Simulation summary

Task: estimate the Stillinger-Weber (force field) result for Cd3TeS2 in C2 (remark: doubtful: the cell and its end members may not have kept one structure).
Answer: excess enthalpy over a mechanical mixture of P3121 CdTe and P3121 CdS 19.10 meV per atom